## InGaZnO4 in the amorphous state, Zn atom (bonded to 4 O; 3.81 Å from the defect) at an O vacancy holding one H (charge -1; as H on metal; the missing O was bonded to 1 In, 1 Ga and 1 Zn; nearest metals In at 1.5 Å, Ga at 1.6 Å, Ga at 2.6 Å, Ga at 3.5 Å and Ga at 3.6 Å)
DFT-r2SCAN results
remark: not checked against measurements; a learned potential made the glass; the structure isn't a minimum in HSE06; metals trap two of the electrons, and in HSE06 such forms are almost never as stable as charge +1; without the cell's charged background, about 0.2 eV higher per unit of positive charge; with the core hole its sign may differ
initial-state Zn 1s binding-energy shift (relative to its element's mean in the defect-free film): -0.39 eV
initial-state Zn 1s binding-energy shift (relative to the same atom without the defect): -0.23 eV

## amorphous Ga-Zn oxide (Ga:Zn = 1:2), Zn atom (neighbours O at 1.91, 1.92, 1.95 and 2.12 Å; nearest metal Zn at 2.75 Å), defect-free, quenched sample 2
HSE06 ΔSCF on r2SCAN geometries results
remark: not checked against measurements; a learned potential made the glass
core-level Zn 2p binding-energy shift (relative to its element's mean in the defect-free film): -0.03 eV

## monoclinic HfO2, Ni_{i}, lowest-energy structure on the migration pathway
DFT-HSE06 results
remark: not checked against measurements
lowest principal value of the elastic dipole (positive if it expands the crystal) (charge 0): 3.3 eV
middle principal value of the elastic dipole (positive if it expands the crystal) (charge 0): 4.9 eV
highest principal value of the elastic dipole (positive if it expands the crystal) (charge 0): 13.2 eV

## surface reaction CH3C(O)NCH(ads) + O(ads) → CH3C(O)NC(ads) + OH(ads) on Ru(10-15)
r2SCAN+rVV10//rev-vdW-DF2 results
remark: not checked against measurements
reaction energy (each species adsorbed separately): -0.16 eV